Calculated properties

At the N12 level, Pb₃Sn₃S₂Te₄ (#6) (uniaxial strain ∥ [100]: -1%) shows a V/N of 30.7 A^3/atom.
According to r²SCAN, Cs₄Cu₂PBi (#38) has a harmonic mean of the directional hole effective masses of 1.310 m_0 and a median optical transition energy E_med of 3.452 eV.